DFT results

Within r2SCAN+rVV10, a single Al adatom on Al(111) with a 3:1 Al:Ag mixed surface layer (remark: the added element's arrangement is assumed) is found to have a distance to the nearest Al atom (at the easiest hop's saddle) of 2.65 Å, a height above the clean surface's outermost atom (at the easiest hop's saddle) of 2.02 Å and a magnitude of its Hirshfeld spin moment (at the easiest hop's saddle) of 0.00 μB.